DFT results

At the LDA level, orthorhombic MnCuF4 (space group #65) shows a net spin moment of 0.67 Bohr magnetons per atom.
At the LDA level, hexagonal Mn4HgPb (space group #187) (biaxial ε∥ = -2.4%, (10-10) plane) shows a net spin moment of 0.11 Bohr magnetons per atom.